First-principles data

PdNb2S4Se2 (space group C2/m); rev-vdW-DF2; density of states within about 0.4 eV of the Fermi energy 0.181 states/eV per atom